Calculated properties

1. a single Pd adatom at a close-packed step of W(110): DFT-PBEsol adsorption energy difference between the foot of the step and the terrace (step minus terrace, negative if the step is favored) -0.297 eV
2. SiCH3* → CH3* + Si* on Mo(110): harmonic transition-state theory on rev-vdW-DF2 (remark: this method missed its lab check on barriers) log10 kf(200 °C) in s⁻¹ 0.0, log10 kf(300 °C) in s⁻¹ 2.1, log10 kf(400 °C) in s⁻¹ 3.6, lg(k_rev/s⁻¹) at 300 °C, site-normalised, unit coverages 2.5
3. gas-phase DEA channel MoO2Cl(NH2) + e⁻ → MoO2Cl⁻ + NH2: ωB97M-V//ωB97X-D3(BJ) (remark: not checked against measurements; a ground state's spin is unsure) minimum energy thermochemically required for the reaction at 0 K 1.28 eV
4. Sb in place of Si at the Σ3 (111)[1-10] symmetric tilt boundary of CaF2-structure NiSi2, one impurity atom per 0.88 nm²: RPBE (remark: not checked against measurements) ΔW_sep per solute atom (Rice-Wang), solute at the most stable site of either fracture surface, negative for embrittlement -0.53 eV
5. gaseous ZnMe(O2CH), name: (formato)(methyl)zinc: binary-encounter-Bethe (BEB) theory on Hartree-Fock orbitals with an ωB97M-V threshold (remark: not checked against measurements) total cross section for ionization by electron impact at 100 eV 9.74 Å², total cross section for ionization by electron impact at 200 eV 8.45 Å², total cross section for ionization by electron impact at 500 eV 5.47 Å², total cross section for ionization by electron impact at 1000 eV 3.49 Å²
6. wurtzite Al0.75Sc0.25N:O with 6.25% anion-site substitution and 2.08% of cation sites vacant for charge compensation, (0001) monodomain film, in-plane biaxial strain +2%, a single quasi-random Al35Sc12N45O3 configuration: DFT-PBEsol (remark: not checked against measurements) stiffness tensor element c11 280 GPa, stiffness tensor element c12 125 GPa, stiffness tensor element c13 116 GPa, stiffness tensor element c33 177 GPa, stiffness tensor element c44 105 GPa
7. the reaction CH2CC* → CHCC* + H* on Si-terminated TaSi2(10-12): harmonic transition-state theory on optB88-vdW//rev-vdW-DF2 (remark: the same calculation in rev-vdW-DF2 missed its lab check on barriers) log10 kf(200 °C) in s⁻¹ 6.4, log10 kf(300 °C) in s⁻¹ 7.5, log10 kf(400 °C) in s⁻¹ 8.4
8. amorphous mixed oxide of indium, gallium and zinc in the atomic proportions 1:1:2, O atom (neighbours Zn at 1.84 Å (which has 4 O), Zn at 1.98 Å (4 O), Zn at 2.03 Å (4 O), In at 2.24 Å (5 O); 2.6 Å from the defect) at an O vacancy holding two H (charge 0; as two H on metals; the missing O was bonded to 2 In and 2 Zn; nearest metals Zn at 2.1 Å, Zn at 2.2 Å, In at 2.2 Å, In at 2.5 Å and Zn at 3.5 Å): r²SCAN ΔSCF (remark: not checked against measurements; a learned potential made the glass) O 1s core-level binding energy shift relative to the O average in the defect-free film -0.39 eV
9. β-Si3N4(0001) slab capped with 6.0 NH2/nm² and 6.0 NH/nm², etch step (*N)2(*NH)TiF + H2O(g) → (*N)2TiF(OH)···*NH2 (H2O adding across the Ti-N back bond (to *NH); Ti in place of the reacting Si atom), lateral cell size: 1.50 nm²: RPBE//r²SCAN+rVV10 (remark: r2SCAN+rVV10 missed its lab check on barriers) energy barrier from the adsorbed reactants to the transition state 1.17 eV, transition state energy ETS referenced to the free reactants 0.91 eV, Ea (reverse) 0.63 eV
10. otherwise hydrogen-saturated 2×1 silicon (001) surface, band of the rock of SbH2 bonded to Ge (one mode per cell) at the reacting site after the step SbH3(g) → SbH2* + H* (at the two atoms of one dimer (bare Ge and bare Ge)), slab model with a cell area of 2.4 nm²: DFT-PBEsol (remark: not checked against measurements; the product may have lower forms) IR band intensity per simulation cell (electric field along the surface normal) 0.7 km/mol
11. Mg_1 on Cu(111), not reacted with the substrate: RPBE (remark: the same calculation in r2SCAN+rVV10 missed its lab check) adatom binding energy Eb, free-atom reference (positive = bound) 1.35 eV
12. rhombohedral antimony telluride in R-3m, rhombohedral, point defect Zn_i, best-case growth conditions for incorporation, μ_Zn = -0.85 eV with the elemental standard state as zero: r²SCAN+rVV10 with HSE06 band edges + a hydrogenic model with r²SCAN's band mass (remark: an unsure finite-size correction; a lower state may be missing; not checked against measurements) defect formation energy at the valence band maximum (q = +1) 1.34 eV, defect formation energy at the valence band maximum (q = 0) 1.77 eV
13. loss of one H atom from adsorbed (CH3)3CNH to the surface, forming (CH3)3CN* and H*, on Si-terminated MoSi2(112) in the tetragonal phase: harmonic transition-state theory on rev-vdW-DF2 (remark: this method missed its lab check on barriers) log10 kf(200 °C) in s⁻¹ -1.0, log10 kf(300 °C) in s⁻¹ 1.3, log10 kf(400 °C) in s⁻¹ 3.0, lg(k_rev/s⁻¹) at 300 °C, site-normalised, unit coverages -0.7
14. gaseous GeMe2Et, name: ethyldimethylgermanium: ωB97M-V//ωB97X-D3(BJ) Ge 4p character of the orbital vacated on vertical ionization 64 %, C 2p character of the orbital vacated on vertical ionization 11 %, Ge 4s character of the orbital vacated on vertical ionization 11 %, H 1s character of the orbital vacated on vertical ionization 10 %, r_rms (ionized orbital, vertical ionization) 1.8 Å
15. shorted MIM capacitor with a wurtzite AlN(0001) layer and SrIrO3(001) electrodes (IrO2 termination), 8 cation planes thick, cubic perovskite SrIrO3 strained to fit the film, single domain: PBEsol on r²SCAN+rVV10 geometries (remark: the same calculation in HSE06 missed its lab check; an electrode reconstructed; an interface reacted) electron injection barrier at the electrode from which the polarization points away 2.85 eV, n-type Schottky barrier with polarisation pointing towards the interface 2.40 eV, hole barrier height for polarization directed away from the interface 1.35 eV, hole Schottky barrier height with polarization pointing toward the interface 1.81 eV
16. atomic F adsorbed on Ni-terminated δ-Ni2Si(100) (axes b < a < c), periodic surface cell of 1.05 square nanometres: rev-vdW-DF2 (remark: the surface itself rearranges) φ (coverage 11.5 nm⁻²) 6.49 eV, mean net charge per adsorbate from Bader analysis, coverage 11.5 per nm² -0.83 e
17. 4H-SiC in P63mc, interstitial Pt, net spin 0 μB at charge +2 and 1 μB at charge +1: HISS generalized coordinate change ΔQ, charge states +2/+1 2.75 amu^½ Å, max. atomic displacement, +2/+1 0.32 Å
18. a-InGaZnO4, O atom (bonded to 1 In, 1 Ga and 2 Zn; 2.47 Å from the defect) at an O vacancy holding one H (charge -1; as H on metal; the missing O was bonded to 3 In and 1 Zn; nearest metals Zn at 1.7 Å, In at 2.0 Å, In at 2.3 Å, In at 2.3 Å and Zn at 3.0 Å): HSE06 on r²SCAN geometries (remark: such values missed their lab check; a learned potential made the glass; it may ionize in a larger cell; metals trap two of the electrons, and in HSE06 such forms are almost never as stable as charge +1) ¹⁷O C_Q 4.10 MHz
19. formation of RuH(NH2)(CO)4 from Ru(CO)4 and NH3 by gas-phase oxidative addition: transition-state theory with Eckart tunneling on ωB97M-V//ωB97X-D3(BJ) (remark: this method missed its lab check on rates; may be far slower at low pressure) log10(k∞/k_coll) at 100 °C -14.5, log10(k∞/k_coll) at 200 °C -12.5, log10(k∞/k_coll) at 300 °C -11.0, log10(k∞/k_coll) at 400 °C -10.0
20. hydrolysis of the Si-Si bond in Si(OH)F2-SiH3 (a cluster model of silicon) in aqueous solution, in pure water, 3 extra waters treated explicitly, associative pathway other than the most favorable one found: PBE0-D3(BJ)/SMD//B3LYP-D4 (remark: this method missed its lab check) overall free-energy barrier ΔG‡ (25 °C, largest climb from the reactants or any earlier minimum) 92.1 kJ mol⁻¹
21. gas-phase reaction cyclo[CH(CH(CH3)2)CH2CH2CH(CH3)CH2CH2] → cyclo[CH(CH(CH3)2)CH2CH2CH(CH3)CHCH] + H2: CCSD(T)//PBE0-D3(BJ) (remark: not checked against measurements) reaction enthalpy at 298 K 114.1 kJ mol⁻¹
22. Er-doped wurtzite AlN with Er on 25% of cation sites, fully relaxed, single Al36Er12N48 SQS, single domain: hybrid DFT (HSE06) (remark: not checked against measurements) stiffness tensor element c11 294 GPa, stiffness tensor element c12 134 GPa, stiffness tensor element c13 120 GPa, stiffness tensor element c33 262 GPa, stiffness tensor element c44 91 GPa
23. atomic Cl adsorbed on Ru/Si-terminated CsCl-type RuSi(110): rev-vdW-DF2 (remark: this method missed its lab check on binding energies) ΔG_ads (harmonic approximation, 200 °C, 10 Pa) -2.09 eV, ΔG_ads (harmonic approximation, 300 °C, 10 Pa) -1.89 eV, ΔG_ads (harmonic approximation, 400 °C, 10 Pa) -1.69 eV
24. ordered GeSe0.75S0.25 in P-1, triclinic, point defect C_Ge, ordered-alloy cell, site 2i, Se coordination number 3, mean interatomic distance to these Se atoms 2.55 Å: DD-RSH-CAM lower limit of the stable charge states 0.00 e